With r2SCAN, we obtain for TbNiC2 in Amm2 a terbium 5d density of states at the Fermi energy per eV per terbium atom of 0.45, a nickel 3d density of states at the Fermi energy per eV per nickel atom of 0.30 and a carbon 2p density of states at the Fermi energy per eV per carbon atom of 0.15.